Computed values

Task: estimate the r²SCAN+rVV10 result for InGa$_{3}$N$_{4}$(010) [wurtzite (11-20)] covered by sodium magnesium fluoride (010).
Answer: separation work 1.53 J/m2, shortest nearest-neighbor distance across the interface 2.02 angstrom and dipole-induced potential shift at the interface -0.401 eV

Q: What does r²SCAN+rVV10 give for PdP$_{2}$O$_{6}$(210) covered by potassium zinc fluoride (100)?
A: The separation work is 0.789 J/m2, the shortest nearest-neighbor distance across the interface is 1.89 angstrom and the dipole-induced potential shift at the interface is -1.84 eV.

Task: estimate the r²SCAN+rVV10 result for CaNb$_{2}$O$_{4}$(100) covered by strontium fluoride (110).
Answer: separation work 0.361 J/m2, shortest nearest-neighbor distance across the interface 2.27 angstrom and dipole-induced potential shift at the interface -1.79 eV

Task: estimate the r²SCAN+rVV10 result for nickel monoaluminide (110) on a BaO-ended barium zirconate (001) (cubic perovskite structure) substrate (remark: this method failed a lab check: a work of adhesion's change between two substrates).
Answer: ideal work of separation (W$_{sep}$) 0.860 J/m2, metal–substrate work of adhesion W$_{a}$ (not exceeding 2σ_metal) 0.864 J/m2 and wetting angle θ 125 deg

Q: What does r²SCAN+rVV10 give for Bi$_{2}$TeO$_{6}$(110) covered by yttrium orthoaluminate (110)?
A: The separation work is 2.30 J/m2, the shortest nearest-neighbor distance across the interface is 1.91 angstrom and the dipole-induced potential shift at the interface is -0.354 eV.

Q: What does r²SCAN+rVV10 give for zirconium trialuminide (001) covered by ruthenium dioxide (100), coincidence cell 2?
A: The separation work is 5.25 J/m2, the shortest nearest-neighbor distance across the interface is 1.78 angstrom and the ΔΦ (film relative to the substrate) is 1.62 eV.

Task: estimate the r²SCAN+rVV10 result for silver aluminum sulfide (101) covered by barium fluoride (110).
Answer: separation work 0.873 J/m2, shortest nearest-neighbor distance across the interface 1.71 angstrom and dipole-induced potential shift at the interface -2.06 eV

Q: What does r²SCAN+rVV10 give for silicon diselenide (010) covered by thorium tetrachloride (001)?
A: The separation work is 0.233 J/m2, the shortest nearest-neighbor distance across the interface is 3.41 angstrom and the dipole-induced potential shift at the interface is 0.981 eV.

Task: estimate the r²SCAN+rVV10 result for tristrontium silicate (101) covered by Ti$_{5}$Si$_{4}$(001) (remark: this method failed a lab check: work of separation).
Answer: separation work 1.92 J/m2

Task: estimate the r²SCAN+rVV10 result for Pnma Co2Si(101) on Pna21 BiInO3(100) (remark: this method failed a lab check: work of separation).
Answer: separation work 2.12 J/m2

Task: estimate the r²SCAN+rVV10 result for iron diphosphide (101) covered by ruthenium disulfide (100).
Answer: separation work 2.96 J/m2, shortest nearest-neighbor distance across the interface 2.16 angstrom and dipole-induced potential shift at the interface -0.324 eV

Q: What does r²SCAN+rVV10 give for molybdenum(110) on a Ta-ended ditantalum nitride (0001) (ε-Fe2N structure) substrate?
A: The ideal work of separation (W$_{sep}$) is 6.36 J/m2, the metal–substrate work of adhesion W$_{a}$ (not exceeding 2σ_metal) is 6.36 J/m2, the wetting angle θ is 27.6 deg and the equilibrium interface separation d$_{eq}$ is 2.25 angstrom.

Task: estimate the r²SCAN+rVV10 result for lithium chloride (100) covered by discandium carbide (01$\bar{1}$1) (remark: this method failed a lab check: work of separation).
Answer: separation work 0.450 J/m2

Q: What does r²SCAN+rVV10 give for KPrO$_{2}$(10$\bar{1}$4) covered by potassium oxide (110)?
A: The separation work is 0.737 J/m2, the shortest nearest-neighbor distance across the interface is 2.35 angstrom and the dipole-induced potential shift at the interface is -1.12 eV.

Task: estimate the r²SCAN+rVV10 result for barium molybdate (001) covered by InGaAs$_{2}$(001) [zincblende (100)].
Answer: separation work 0.720 J/m2, shortest nearest-neighbor distance across the interface 2.09 angstrom and dipole-induced potential shift at the interface 1.29 eV

Q: What does r²SCAN+rVV10 give for P4/mmm FePt(100) on P42/nmc HfO2(001) (remark: this method failed a lab check: work of separation)?
A: The separation work is 1.55 J/m2.

Task: estimate the r²SCAN+rVV10 result for monoclinic HZO(10$\bar{2}$) [ferroelectric hafnia (210)] covered by zinc oxide (11$\bar{2}$0).
Answer: separation work 1.56 J/m2, shortest nearest-neighbor distance across the interface 1.95 angstrom and dipole-induced potential shift at the interface 0.177 eV

Task: estimate the r²SCAN+rVV10 result for beryllium oxide (0001)A covered by palladium(111) (remark: this method failed a lab check: work of separation).
Answer: separation work 1.05 J/m2

Q: What does r²SCAN+rVV10 give for hexagonal silicon nitride (10$\bar{1}$0) covered by titanium(0001) (remark: this method failed a lab check: work of separation)?
A: The separation work is 4.41 J/m2.

Task: estimate the r²SCAN+rVV10 result for arsenic telluride (001) covered by magnesium chloride (0001), coincidence cell 2.
Answer: separation work 0.180 J/m2, shortest nearest-neighbor distance across the interface 3.51 angstrom and dipole-induced potential shift at the interface -0.106 eV

Q: What does r²SCAN+rVV10 give for ilmenite-type calcium stannate (0001) covered by aluminum fluoride (0001)?
A: The separation work is 0.308 J/m2, the shortest nearest-neighbor distance across the interface is 2.39 angstrom and the dipole-induced potential shift at the interface is 0.609 eV.

Task: estimate the r²SCAN+rVV10 result for aluminum nitride (10$\bar{1}$0) covered by zirconium disilicide (010), coincidence cell 2 (remark: this method failed a lab check: work of separation).
Answer: separation work 2.15 J/m2

Task: estimate the r²SCAN+rVV10 result for strontium disulfide (001) covered by lithium fluoride (100), coincidence cell 2.
Answer: separation work 0.200 J/m2, shortest nearest-neighbor distance across the interface 2.79 angstrom and dipole-induced potential shift at the interface -0.168 eV

Task: estimate the r²SCAN+rVV10 result for P63/mmc V2AlC(0001) on Fm-3m CaO(100) (remark: this method failed a lab check: work of separation).
Answer: separation work 1.01 J/m2